First-principles data

KTlIn2Cl4 (P2/m); r²SCAN+rVV10; energy separation between the two highest valence bands: 0.96 eV
Ba3Al2(HPO3)6 (R-3); r2SCAN; energy separation between the two highest valence bands: 0.03 eV
BaCaMgSe3 (Cmcm); r²SCAN+rVV10; energy separation between the two highest valence bands: 0.03 eV
Cs2TiBr4Cl2 (C2/m); r²SCAN+rVV10; energy separation between the two highest valence bands: 0.10 eV
CaMg2AsP (P3m1); r2SCAN; energy separation between the two highest valence bands: 0.01 eV
NaCu3Te2 (R-3m); r2SCAN; energy separation between the two highest valence bands: 0.00 eV
Li2CaSnBr6 (R3); r²SCAN+rVV10; energy separation between the two highest valence bands: 0.95 eV
bismuth oxytelluride (Bi2O2Te) (I4/mmm); r2SCAN; energy separation between the two highest valence bands: 1.14 eV
Rb2AuH (Cmcm); r²SCAN+rVV10; energy separation between the two highest valence bands: 1.56 eV
Sm2(CN2)3 (C2/m); r2SCAN; energy separation between the two highest valence bands: 0.39 eV
SrLaAgSe2S (Cmcm); r²SCAN+rVV10; energy separation between the two highest valence bands: 0.00 eV
CaZnAsF (P4/nmm); r2SCAN; energy separation between the two highest valence bands: 0.00 eV